Computed values

Compound  Symmetry  Case  Functional  Remark  Step-step repulsion strength A (energy per length A/w² at step spacing w) [meV Å]
intermetallic NiAl  Pm-3m, #221  step edge parallel to [1-11] between (110) terraces, 1 ML high, unreconstructed  RPBE on rescaled PBEsol geometries  not checked against measurements; fitted to a few narrow terraces  330